{"compound": "surface reaction H2O2(ads) → 2 OH(ads) on Mo(110) with 2.3 preadsorbed acetylacetonate ligands per nm²", "system": "1.75 nm² cell, acac: acetylacetonate", "method": "RPBE//rev-vdW-DF2", "remark": "the layer rearranges into a lower form than its reference; the layer has a lower arrangement that the search missed; no saddle, as the path falls straight to the products; a reactant or product has no intact minimum", "highest energy on the proposed pathway, referenced to products adsorbed on separate slabs [eV]": 4.62}
{"compound": "amorphous HfO2/amorphous InGa3Zn2O8 heterostructure", "system": "O atom (bonded to 1 N at 1.23 Å and 1 Hf at 2.35 Å with an angle of 115°; bonded to the added N; 0.1 Å into the amorphous HfO2 from the interface) at an O vacancy with added N (charge +3; spin moment 2 μB; 0.1 Å into the amorphous HfO2 from the interface) in a stack", "method": "HSE06", "remark": "one small model of the interface; includes a wider rearrangement of the stack; atoms move off their sites", "ground-state IAO charge of O [e]": -0.22}
{"compound": "H-covered In0.5Ga0.5P(001)-2×2", "system": "band of the antisymmetric deformation of CH3 bonded to Zn (2 modes per cell) at the reacting site after the step Zn(CH3)2(g) + H* → ZnCH3* + CH4(g) (at a surface P atom; with one H on each dimer), 1.3 nm² cell", "method": "PBEsol", "remark": "not checked against measurements; the product may have lower forms; rough, from few k-points", "sum of the two in-plane components of the infrared intensity per cell [km/mol]": 5.3}
{"compound": "OH-terminated α-cristobalite SiO2(101) with 4.9 single Si-OH groups per nm²", "system": "band of the antisymmetric C-H stretch of CH3 bonded to N (the higher in wavenumber of 2 such; 2 modes per cell) at the reacting site before the step O-Hf(C5H5)(NMe2)(OH)* + H2O → O-Hf(C5H5)(OH)2* + HNMe2 (earlier: HfCp(NMe2)3 binds at O-H and loses NMe2 as HNMe2, then H2O replaces the grafted group's NMe2 with OH, releasing HNMe2), 1.6 nm² supercell", "method": "PBEsol", "remark": "such values missed their lab check in r2SCAN+rVV10", "intensity-weighted average harmonic wavenumber [1/cm]": 3019}
{"compound": "Re impurity at the Sigma 3 (111) symmetric tilt boundary about [1-10] in bcc W", "system": "solute swapped for a W atom 2.9 Å from the plane of the boundary, one per 0.70 nm² of boundary area", "method": "r²SCAN", "remark": "this method missed its lab check", "solute segregation energy, referenced to a substitutional site in bulk W (negative values favour segregation) [eV]": -0.16}
{"compound": "θ-Al2O3", "space_group": "C2/m", "system": "N_O–Mg_Al center, ground-state structure at each charge state q", "method": "DD-r2SCAN", "remark": "the pair may not be bound; the supercell may bias an open shell's anisotropy; not checked against measurements", "lowest eigenvalue of the elastic dipole tensor in charge state -1, with the Fermi level at the VBM (positive for lattice expansion) [eV]": 7.2, "intermediate principal value of the elastic dipole tensor (positive = expansive) for charge state -1, Fermi level at the VBM [eV]": 10.0, "elastic dipole tensor, max. principal value (q = -1, EF at VBM, > 0 for expansion) [eV]": 13.8}
{"compound": "H/Si(110) at a coverage of one H on every top-layer Si atom", "system": "etch step (*Si)(*SiH)Si(OH)2 + H2O(g) + NH3(g) → (*Si)Si(OH)3 + *SiH2 + NH3(g) (H2O breaking the Si-Si chain bond, with NH3 as the proton's relay; once the site has reacted with 1 H2O), 1.25 nm² supercell", "method": "r2SCAN+rVV10", "remark": "other bonds change too; the saddle covers only a later part of the step", "zero-point correction to the activation barrier (from an intermediate) [eV]": -0.06, "ZPE correction to ETS (referenced to the separated reactants) [eV]": 0.17}
{"compound": "a-GaZnO (Ga:Zn = 5:1)", "system": "O atom (neighbours Ga at 1.78 Å (which has 4 O), Zn at 1.95 Å (5 O), Zn at 1.97 Å (4 O); 3.54 Å from the defect) at an O vacancy (charge 0; the missing O was bonded to 3 Ga and 1 Zn; nearest metals Ga at 1.6 Å, Ga at 1.8 Å, Ga at 2.1 Å, Zn at 2.7 Å and Ga at 3.5 Å)", "method": "r²SCAN", "remark": "not checked against measurements; a learned potential made the glass; with the core hole its sign may differ", "initial-state O 1s core-level shift (CLS) from the mean O binding energy in the defect-free film [eV]": -0.82, "initial-state O 1s core-level binding energy shift relative to the same atom in the defect-free structure [eV]": -0.38}
{"compound": "HfSiO4", "space_group": "I41/amd", "system": "Cu_Hf, charge state 0, total spin 3/2, point group approx. Cs", "method": "DD-PBE0 on HSE06 geometries", "remark": "a lower, rearranged state exists; the ground state is unsure", "total copper spin population [electrons]": 1.10, "total hafnium spin population [electrons]": -0.01, "total oxygen spin population [electrons]": 1.92, "total silicon spin population [electrons]": -0.01}
{"compound": "SiO2 on the polar faces of GaN", "system": "N atom (bonded to 1 H at 1.01 Å and 3 Ga at 1.93 to 1.95 Å; bonded to the added H; 0.9 Å into the GaN from the interface at the N face (000-1) of GaN) at interstitial H (charge +1; 0.1 Å into the amorphous SiO2 from the interface at the N face (000-1) of GaN) in a stack", "method": "PBEsol ΔSCF on HSE06 geometries", "remark": "atoms' shifts narrowly missed their lab check; one small model of the interface", "N 1s XPS chemical shift relative to the average binding energy inside defect-free GaN [eV]": 1.03, "N 1s initial-state shift with respect to the average binding energy in the interior of the GaN without the defect [eV]": 0.44, "final-state shift ΔE_fin(N 1s) relative to the defect-free GaN interior mean [eV]": 0.59}
{"compound": "CoSi (cobalt silicide)", "space_group": "P213", "system": "phosphorus trapped by the silicon vacancy, 7 Co and 6 Si around the P atom, energy to form the vacancy counted, P2 gas as the P source, removed Si placed in a pure Si reservoir", "method": "r²SCAN", "remark": "not checked against measurements", "solution energy without ZPE correction [eV]": -0.44, "E_sol (with ZPE) [eV]": -0.41}
{"compound": "V_O in amorphous Ga-Sn-O (Ga:Sn = 1:1 at. ratio)", "system": "EF − E_CBM = 0, Δμ = 0 with respect to ½O2", "method": "r²SCAN", "remark": "a learned potential made the glass; not checked against measurements", "standard deviation of the site-dependent formation energy for the charge state q = +2 [eV]": 0.82}
{"compound": "monoclinic HfO2", "space_group": "P21/c", "system": "Sn on Hf's site next to Sr on Hf's site, charge -1, spin 1/2, about C1 symmetry, nucleus: Hf with 7 O at 1.98 to 2.33 Å, 2.19 Å from the atom with the most spin", "method": "HSE06", "remark": "this charge is never the stable one; the isotropic part lacks core polarization", "smallest-magnitude principal value of the ¹⁷⁷Hf hyperfine tensor [MHz]": -21.8, "¹⁷⁷Hf principal hyperfine coupling constant (middle by magnitude) [MHz]": -23.1, "principal component of A(¹⁷⁷Hf) with the largest absolute value [MHz]": -24.9}
{"compound": "H2F3⁻ pathway for Si–N cleavage of the SiO_xN_y model cluster Si(OSiH3)(NH2)2-NHSiH3 in water", "system": "extra explicit waters: 3, etchant: 1 M, mechanism: associative", "method": "ωB97M-V/C-PCM//B3LYP-D4", "remark": "this method missed its lab check; in ωB97M-V/SMD it lies below a neighboring minimum, so is no barrier from that side", "ΔG_TS4 relative to the sum of the isolated reactants (H transfer, T = 25 °C) [kJ/mol]": -30.4}
{"compound": "rutile GeO2", "system": "Cd_Ge, charge 0, spin 1, about D2h symmetry, nucleus: Cd with 6 O at 2.04 to 2.06 Å, part of the defect and with the most spin", "method": "DD-PBE0 on HSE06 geometries", "Voronoi atomic spin population ρ [electrons]": 0.323}
{"compound": "reaction Ru(chd)(CO)3(g) + 1/2 O2(g) → Ru(s) + C6H6(g) + 3 CO(g) + H2O(g)", "system": "chd: 1,3-cyclohexadiene", "method": "r2SCAN+rVV10//rev-vdW-DF2", "remark": "this method missed its lab check, putting depositions too far uphill", "ΔE_elec of reaction [eV]": 0.41, "reaction free energy at 200 °C with each gas at 1 bar [eV]": -2.20, "reaction free energy at 300 °C with each gas at 1 bar [eV]": -2.70, "reaction free energy at 400 °C with each gas at 1 bar [eV]": -3.19}
{"compound": "SiO2 on Si(001) under 1.5% biaxial compression", "system": "Si atom (bonded to 4 Si at 2.35 to 2.56 Å; 3.5 Å from the defect's centre; 7.6 Å into the Si from the interface) at a Si vacancy (charge 0; 7.7 Å into the Si from the interface) in a stack", "method": "HSE06 ΔSCF", "remark": "atoms' shifts narrowly missed their lab check; one small model of the interface; the frozen core made Si's shifts 12% too large in test molecules", "ΔEB(Si 2p) referenced to the mean EB inside the Si without the defect [eV]": 0.21}
{"compound": "amorphous Al2O3/amorphous InGa3Zn2O8 heterostructure", "system": "interstitial O (charge 0; 6.4 Å into the amorphous InGa3Zn2O8 from the interface; nearest its centre are O at 0.0 Å, Ga at 1.9 Å and Zn at 2.0 Å) in a stack", "method": "PBEsol on HSE06 geometries", "remark": "atoms' shifts narrowly missed their lab check; one small model of the interface; includes a wider rearrangement of the stack; atoms move off their sites", "initial-state contribution to the defect-induced Ga 2p binding-energy shift of an atom 1.9 Å from the defect's center [eV]": -0.03, "initial-state contribution to the defect-induced Zn 2p binding-energy shift of an atom 2.0 Å from the defect's center [eV]": -0.07, "initial-state contribution to the defect-induced In 3d binding-energy shift of an atom 2.2 Å from the defect's center [eV]": 0.10, "initial-state contribution to the defect-induced In 3d binding-energy shift of an atom 2.4 Å from the defect's center [eV]": -0.02, "defect-induced ΔEB(O 1s) (initial state, one atom 2.7 Å from the defect center, lower of 2 distinct values there) [eV]": -0.09, "defect-induced ΔEB(O 1s) (initial state, one atom 2.7 Å from the defect center, higher of 2 distinct values there) [eV]": 0.11}
{"compound": "gaseous Sn(NMe2)2", "system": "name: bis(dimethylamido)tin", "method": "G0W0@ωB97X-D3(BJ)//ωB97X-D3(BJ)", "remark": "not checked against measurements", "EB of occupied level 2 (numbered from the HOMO, degenerate levels grouped) [eV]": 8.5, "EB of occupied level 3 (numbered from the HOMO, degenerate levels grouped) [eV]": 8.9, "EB of occupied level 4 (numbered from the HOMO, degenerate levels grouped) [eV]": 11.1, "EB of occupied level 5 (numbered from the HOMO, degenerate levels grouped) [eV]": 12.8, "EB of occupied level 6 (numbered from the HOMO, degenerate levels grouped) [eV]": 13.5, "EB of occupied level 7 (numbered from the HOMO, degenerate levels grouped) [eV]": 14.6}
{"compound": "cation–anion co-doped tetragonal ZrO2 (P42/nmc) with Y on 6.25% of cation sites and H on 3.12% of anion sites", "system": "no applied stress, one SQS realization with cell contents Zr30Y2O62H2", "method": "r2SCAN+rVV10", "remark": "not checked against measurements", "smallest pseudocubic lattice constant [Å]": 5.093, "intermediate-length cell edge in the pseudocubic setting [Å]": 5.097, "longest cell edge in the pseudocubic setting [Å]": 5.198}
{"compound": "HfZrO4", "space_group": "Pc", "system": "Y on Zr's site next to interstitial H, polar orthorhombic phase, Hf and Zr in alternate (001) planes, charge +1, spin 1/2, about C1 symmetry, nucleus: H with 1 O at 0.97 Å, 1 Hf at 2.43 Å, 1 Zr at 2.43 Å and 1 Y at 2.74 Å, part of the defect, 2.96 Å from the atom with the most spin", "method": "HSE06", "remark": "a lower, rearranged state exists", "¹H principal hyperfine coupling constant (smallest in magnitude) [MHz]": -1.37, "middle principal ¹H HFC value by magnitude [MHz]": -3.48, "¹H A-tensor principal component of greatest magnitude [MHz]": 4.85}
{"compound": "monoclinic Ga2O3", "system": "V_O–C_O center, 3-fold Ga-coordinated O site (mean distance 1.91 Å) and 4-fold Ga-coordinated O site (mean distance 2.01 Å), total magnetic moment 0 μB for q = +2 and 1 μB for q = +1, metastable configuration for q = +2", "method": "HSE06", "remark": "one charge is never the lowest (negative U); such values missed their lab check", "0 K emission peak width (FWHM) for capture of a CBM electron by the +2 charge state [eV]": 0.52}
{"compound": "amorphous In-Ga-Zn oxide (In:Ga:Zn = 3:2:1)", "system": "O atom (neighbours Ga at 1.85 Å (which has 4 O), Zn at 1.86 Å (4 O), In at 2.06 Å (5 O); 2.32 Å from the defect) at an O vacancy (charge +2; the missing O was bonded to 1 In, 2 Ga and 1 Zn; nearest metals In at 2.3 Å, Zn at 2.4 Å, Ga at 2.6 Å, Ga at 2.7 Å and Ga at 3.1 Å)", "method": "HSE06 on r2SCAN geometries", "remark": "such values missed their lab check; a learned potential made the glass", "oxygen-17 quadrupolar coupling C_Q [MHz]": 5.19, "asymmetry ηQ of the quadrupole coupling tensor": 0.34}
{"compound": "indium at the coincidence-lattice interface of molybdenum (110) with the nitrogen-terminated (111) face of TiN", "system": "minimum-energy site, areal solute density 1/0.98 nm⁻², commensurate 14:13 surface cells, θ = 0.8°, ε(TiN) = 0.2%, -2.7%", "method": "r²SCAN", "remark": "an idealized interface, with no sites tried inside the TiN", "distance from the In solute to the nearest Mo atom [Å]": 2.75, "distance from the In solute to the nearest N atom [Å]": 3.75, "Bader charge of the indium solute [e]": -0.11, "Voronoi volume of the In solute [Å³]": 17.3}